Simulation summary

amorphous Al2O3 with 7.2×10¹⁴ OH/cm², reaction C4H11OSi* + H* → C4H12OSi at a full inhibitor layer of butylsilane (bound by SiH3(nBu) + H* → SiC4H11* + H2; 2.7 per nm²), 1.11 nm² cell | transition-state theory on ωB97M-V//r²SCAN+rVV10 (remark: r2SCAN+rVV10 missed its lab check on layers' densities and losses; one patch of a glass that a learned potential made; the reference surface relaxed to a lower form; the slab has a lower form) | Arrhenius activation energy of the forward reaction (250 °C) 0.46 eV | log10 of the rate constant of the forward reaction in s⁻¹ (250 °C) 8.6 | log10 of the reverse rate constant in s⁻¹ (250 °C) 11.3 | Arrhenius activation energy of desorption of the gaseous product (250 °C) 1.38 eV | log10 of the rate constant of desorption of the gaseous product in s⁻¹ (250 °C) 5.5
bare W(110), reaction C4H11OSi* → CH3* + C3H8OSi* at a full inhibitor layer of methoxytrimethylsilane (bound by SiMe3(OMe) → SiC4H11O* + ½ H2; 2.7 per nm²), 1.48 nm² cell | transition-state theory on rev-vdW-DF2//r²SCAN+rVV10 (remark: r2SCAN+rVV10 missed its lab check on layers' densities and losses; other bonds change too; some of the layer's molecules broke further as it was packed) | Arrhenius activation energy of the forward reaction (250 °C) 0.98 eV | log10 of the rate constant of the forward reaction in s⁻¹ (250 °C) 3.6 | log10 of the forward rate per site in s⁻¹, ignoring the reverse reaction (250 °C) 3.6
amorphous Si3N4 with 4.3 NH2 and 4.3 NH per nm², reaction CH3O3S* + H* → MeSO3H at a full inhibitor layer of methanesulfonic acid (bound by MeSO3H + NH2* → CH3SO3* + NH3; 3.4 per nm²), 1.16 nm² cell | transition-state theory on r²SCAN+rVV10 (remark: this method missed its lab check on layers' densities and losses; a lower path may exist; its edge-sharing tetrahedra may be unusually reactive; one patch of a glass that a learned potential made; the slab has a lower form) | Arrhenius activation energy of the forward reaction (250 °C) 3.24 eV | log10 of the prefactor of the forward reaction in s⁻¹ (250 °C) 13.6 | log10 of the rate constant of the forward reaction in s⁻¹ (250 °C) -17.7 | log10 of the reverse rate constant in s⁻¹ (250 °C) 11.8
pristine Ru(0001), reaction C4H9S* → C4H8 + SH* at a full inhibitor layer of butanethiol (bound by BuSH → C4H9S* + ½ H2; 5.7 per nm²), 1.57 nm² cell | transition-state theory on optB88-vdW//r²SCAN+rVV10 (remark: r2SCAN+rVV10 missed its lab check on layers' densities and losses; a lower path may exist; with estimated vibrations) | Arrhenius activation energy of the forward reaction (250 °C) 1.52 eV | log10 of the rate constant of the forward reaction in s⁻¹ (250 °C) -1.6
bare Mo(110), reaction C5H9O* → C4H9* + CO* at a full inhibitor layer of pivalic acid (bound by tBuCOOH → C5H9O* + O* + ½ H2; 2.6 per nm²), 1.54 nm² cell | transition-state theory on optB88-vdW//r²SCAN+rVV10 (remark: r2SCAN+rVV10 missed its lab check on layers' densities and losses) | Arrhenius activation energy of the forward reaction (250 °C) 1.67 eV | log10 of the rate constant of the forward reaction in s⁻¹ (250 °C) -2.8 | log10 of the forward rate per site in s⁻¹, ignoring the reverse reaction (250 °C) -2.8
amorphous HfO2 with 6.7×10¹⁴ OH/cm², reaction C4H7O2* + H* → nPrCOOH at a full inhibitor layer of butanoic acid (bound by nPrCOOH + OH* → C4H7O2* + H2O; 5.0 per nm²), 1.19 nm² cell | transition-state theory on r²SCAN+rVV10 (remark: this method missed its lab check on layers' densities and losses; one patch of a glass that a learned potential made) | Arrhenius activation energy of the forward reaction (250 °C) 1.44 eV | log10 of the prefactor of the forward reaction in s⁻¹ (250 °C) 13.5 | log10 of the rate constant of the forward reaction in s⁻¹ (250 °C) -0.4 | log10 of the reverse rate constant in s⁻¹ (250 °C) 12.7 | Arrhenius activation energy of desorption of the gaseous product (250 °C) 1.10 eV | log10 of the prefactor of desorption of the gaseous product in s⁻¹ (250 °C) 18.5
Mo native oxide, modeled as a-MoO3 with 4.1 OH/nm², reaction C6H6N* + H* → aniline at a full inhibitor layer of aniline (bound by aniline + OH* → C6H6N* + H2O; 2.7 per nm²), 1.46 nm² cell | transition-state theory on r²SCAN+rVV10 (remark: this method missed its lab check on layers' densities and losses; from a constrained structure, not a true saddle; one patch of a glass that a learned potential made; with estimated vibrations) | Arrhenius activation energy of the forward reaction (250 °C) 0.68 eV | log10 of the prefactor of the forward reaction in s⁻¹ (250 °C) 13.5 | log10 of the rate constant of the forward reaction in s⁻¹ (250 °C) 6.9
model of the native oxide film on cobalt, wurtzite CoO(0001) with bridging OH at a surface density of 5.7 nm⁻², reaction C5H7O2* + H* → Hacac at a full inhibitor layer of acetylacetone (enol) (bound by Hacac + OH* → C5H7O2* + H2O; 2.8 per nm²), 1.40 nm² cell | transition-state theory on r²SCAN+rVV10 (remark: this method missed its lab check on layers' densities and losses) | Arrhenius activation energy of the forward reaction (250 °C) 1.91 eV | log10 of the prefactor of the forward reaction in s⁻¹ (250 °C) 12.8 | log10 of the rate constant of the forward reaction in s⁻¹ (250 °C) -5.6 | log10 of the reverse rate constant in s⁻¹ (250 °C) 9.6 | Arrhenius activation energy of desorption of the gaseous product (250 °C) 1.26 eV | log10 of the prefactor of desorption of the gaseous product in s⁻¹ (250 °C) 18.3